## CNTi₂V₂ (1 0 0) surface (C2/m, monoclinic), 6.8 Å slab
PBEsol results
average distance from each atom to its closest neighbor: 1.977 Å
slab thickness between the outermost nuclei: 6.150 Å
shortest interatomic distance: 1.910 Å

## CaClH (112̄0) surface (P6₃/mmc, hexagonal), 5.8 Å slab
PBE results
CBM depth below vacuum: 1.70 eV

## Al₃Cu₄ (1 0 0) surface (C2/m, monoclinic), 4.2 Å slab
PW91 results
density of electronic states g(E) within roughly 0.2 eV on either side of the Fermi level: 0.389 states/eV per atom

## full-Heusler Ga₂IrLi
PBEsol results
formation energy from the elements: -0.50 eV per atom